cubic SnTlCsCl<sub>6</sub> (F-43m) by HSEsol (remark: doubtful: it includes the strain energy of another functional's geometry) → mixing enthalpy with respect to Fm-3m Tl<sub>2</sub>SnCl<sub>6</sub> and Fm-3m Cs<sub>2</sub>SnCl<sub>6</sub> 5.019 meV per atom